Computed values

Calculations on Al6Mg4O12S (I-43m) with AM05 yield a volume of 14.0 Å³ per atom.
Calculations on NiPd (P-3m1) with DFT-PBE yield a volume of 13.4 Å³ per atom.